When monoclinic Sr2VF6 (space group P21/c, no. 14) is calculated with r2SCAN+U, the magnetization is 0.26 T. When monoclinic Na3CrPu2Se6 (space group C2/m, no. 12) is calculated with r2SCAN, the magnetization is 0.50 T. We ran r2SCAN on tetragonal Sr5Ge3F (space group I4/mcm, no. 140) and found that its magnetization is 0.043 T and its spin polarization at the Fermi level is -56 %. When hexagonal Y3Zr3RuBi2 (space group P-62m, no. 189) is calculated with r2SCAN+rVV10, the magnetization is 0.15 T and the spin polarization at the Fermi level is -10 %.